Calculated properties

With HSE06-D3(BJ)//r²SCAN+rVV10 with a ωB97M-V cluster correction, we obtain for the etch step (*Ge)SiH2Cl + H2O(g) → *GeH + SiH2Cl(OH)(g) (H2O breaking the last Si-Ge back bond) on Ge(111), with one H on each top Ge atom (1.25 nm² cell) (remark: not checked against measurements) an adsorption energy ΔE_ads of the unreacted species (more negative = more strongly bound) of -0.17 eV, a reaction energy from separated reactants to separated products of -0.49 eV, a relative energy of the adsorbed product state (separated reactants = 0) of -0.79 eV and a desorption energy of the gas-phase product of 0.30 eV.
Calculations on CHOH adsorbed on Ru(0001) precovered with 1.3 dmbd per nm² (1.59 nm² cell, dmbd: 2,3-dimethylbutadiene) with r²SCAN+rVV10//rev-vdW-DF2 (remark: the same calculation in rev-vdW-DF2 missed its lab check on clean surfaces; an adsorbed state may be short-lived; the clean surface's cell may differ in width) yield a ΔΔE_ads vs. clean surface (positive = weaker binding) of 0.08 eV.